LDA (VWN) gives ZrNbSe₄ (zirconium niobium selenide) (I-4m2, No. 119) a density of states N(E) averaged over approximately EF ± 0.2 eV of 0.395 states/eV per atom. HSE06 gives NiCuAl intermetallic (Imma, No. 74) a density of states N(E) averaged over approximately EF ± 0.2 eV of 0.345 states/eV per atom. r2SCAN predicts that TiNbMo₆ intermetallic (P4/mmm, No. 123) has a density of states N(E) averaged over approximately EF ± 0.2 eV of 0.581 states/eV per atom. r2SCAN+SOC gives Pb4GeSn3 (P-43m) a density of states N(E) averaged over approximately EF ± 0.2 eV of 0.131 states/eV per atom. HSEsol predicts that LuAu₅ intermetallic (F-43m, No. 216) has a density of states N(E) averaged over approximately EF ± 0.2 eV of 0.482 states/eV per atom. TPSS predicts that ScNiGe (scandium nickel germanide) (P6₃mc, No. 186) has a density of states N(E) averaged over approximately EF ± 0.2 eV of 0.652 states/eV per atom. rev-vdW-DF2 predicts that IrO2 (P42/mnm) (-3.6% biaxial strain in the (110) plane) has a density of states N(E) averaged over approximately EF ± 0.2 eV of 0.449 states/eV per atom. rVV10 gives Nb2CdCl6 (C2/m) a density of states N(E) averaged over approximately EF ± 0.2 eV of 0.364 states/eV per atom. rMS-RPBEl gives Y₃SbTe₂ (P-3m1, No. 164) (in the In₃SbTe₂ lattice) a density of states N(E) averaged over approximately EF ± 0.2 eV of 0.479 states/eV per atom. WC predicts that SrNiCu2 (R-3m) has a density of states N(E) averaged over approximately EF ± 0.2 eV of 0.485 states/eV per atom and a mean Fermi velocity ⟨vF⟩ of 4.991 10⁵ m/s. rev-vdW-DF2 gives B2 rhodium aluminide (Pm-3m, No. 221) a density of states N(E) averaged over approximately EF ± 0.2 eV of 0.309 states/eV per atom and a mean Fermi velocity ⟨vF⟩ of 5.210 10⁵ m/s. MS-B86bl gives HfV3P2 (I4mm) (+0.75% biaxial strain in the (110) plane) a density of states N(E) averaged over approximately EF ± 0.2 eV of 0.723 states/eV per atom, a strain energy Es of 2.039 meV/atom and a mean in-plane normal stress in the tension-positive convention of 3.308 GPa. PBEsol predicts that hexagonal zirconium monoxide (P-62m, No. 189) ([1-100] axis strained by +1.6%, remaining dimensions unchanged) has a density of states N(E) averaged over approximately EF ± 0.2 eV of 0.061 states/eV per atom, a strain energy Es of 3.593 meV/atom and a uniaxial tensile stress (negative in compression) of 5.497 GPa. r2SCAN gives In₂NAs (P3m1, No. 156) a density of states N(E) averaged over approximately EF ± 0.2 eV of 0.151 states/eV per atom and a mean Fermi velocity ⟨vF⟩ of 3.362 10⁵ m/s. LDA predicts that Fe₃PbSi₂ (iron lead silicide) (P-6m2, No. 187) has a density of states N(E) averaged over approximately EF ± 0.2 eV of 0.915 states/eV per atom, a spin polarization ratio near the Fermi energy of -43.65 % and a largest on-site spin moment of 1.495 μB. vdW-DF3-opt1 predicts that ordered Ga₀.₅Al₀.₅Bi (R3m, No. 160) has a density of states N(E) averaged over approximately EF ± 0.2 eV of 0.064 states/eV per atom.